1. Cu3InO2 (R-3m), P = 7.5 GPa: GGA-PBEsol (V − V_0)/V_0 -9.588 %
2. InGaAl2N4 (I-4), at 10 GPa: GGA-PBEsol (V − V_0)/V_0 -4.894 %
3. CoMgO2 (R-3m), P = 8 GPa: GGA-PBEsol (V − V_0)/V_0 -3.896 %
4. S3SeTiW (P3m1), P = 1.5 GPa: rev-vdW-DF2 (V − V_0)/V_0 -3.094 %
5. CoMo4Ru (R-3m), P = 3 GPa: GGA-PBEsol (V − V_0)/V_0 -1.397 %
6. Si10VW4 (I4/mmm), P = 8 GPa: GGA-PBE (V − V_0)/V_0 -3.499 %
7. GaTi2 (P6_3/mmc), P = 5 GPa: LDA (V − V_0)/V_0 -3.270 %
8. Li2O4SiSr (P3_121), P = 5 GPa: GGA-PBEsol (V − V_0)/V_0 -4.646 %
9. CoNiRuSi6 (I4mm), P = 1.5 GPa: r²SCAN (V − V_0)/V_0 -0.796 %
10. Au4ClN (I-4m2), P = 4 GPa: r²SCAN (V − V_0)/V_0 -3.675 %
11. MoN2Ru2Zr (P4mm), P = 2 GPa: LDA (V − V_0)/V_0 -0.776 %
12. PbCaSn2O6 (P4/mmm), at 8 GPa: GGA-PBE (V − V_0)/V_0 -4.750 %
13. Zr3HfO8 (R-3m), at 5 GPa: GGA-PBEsol (V − V_0)/V_0 -1.838 %
14. ordered Zr0.25Ti0.75O2 (P-4m2), P = 16 GPa: GGA-PBE (V − V_0)/V_0 -7.957 %
15. YTaO4 (P-4m2), at 4 GPa: GGA-PBEsol (V − V_0)/V_0 -2.031 %
16. HfN4Nb3 (R-3m), P = 6 GPa: GGA-PBEsol (V − V_0)/V_0 -1.798 %
17. O4Sn3Zn (P4mm), P = 1 GPa: rev-vdW-DF2 (V − V_0)/V_0 -4.049 %
18. HfZr4O10 (R-3m), at 6 GPa: GGA-PBE (V − V_0)/V_0 -2.358 %
19. CaHf2O6Pb (P4/mmm), P = 1.5 GPa: GGA-PBEsol (V − V_0)/V_0 -0.816 %
20. ClIn2P (P-6m2), P = 2 GPa: rev-vdW-DF2 (V − V_0)/V_0 -10.53 %
21. Ga2NP (P3m1), at 10 GPa: GGA-PBEsol (V − V_0)/V_0 -7.363 %
22. anti-CdCl2-type Cs2O, P = 1.5 GPa: r²SCAN (V − V_0)/V_0 -10.09 %
23. Ca2F8GeSn (P4mm), P = 3 GPa: r²SCAN+rVV10 (V − V_0)/V_0 -6.016 %
24. O12SeTe3 (P4/m), P = 2.5 GPa: GGA-PBEsol (V − V_0)/V_0 -1.695 %
25. O2PbSTi (Pmm2), P = 3 GPa: GGA-PBEsol (V − V_0)/V_0 -4.919 %
26. Ba2HfO6Zr (P4/mmm), P = 4.5 GPa: GGA-PBEsol (V − V_0)/V_0 -2.491 %
27. ordered Ge0.5Si2.5N4 (I-4), P = 4 GPa: GGA-PBEsol (V − V_0)/V_0 -1.544 %
28. N2VW (R-3m), P = 10 GPa: GGA-PBE (remark: doubtful) (V − V_0)/V_0 -2.784 %
29. hcp Cd, P = 2 GPa: GGA-PBEsol (V − V_0)/V_0 -3.125 %
30. Ti5Zr (P-6m2), P = 20 GPa: GGA-PBEsol (V − V_0)/V_0 -12.83 %
31. AlIn2N4Y (I4/mmm), P = 4 GPa: GGA-PBE (V − V_0)/V_0 -2.282 %
32. IPZn2 (R3m), P = 1.5 GPa: GGA-PBEsol (V − V_0)/V_0 -4.369 %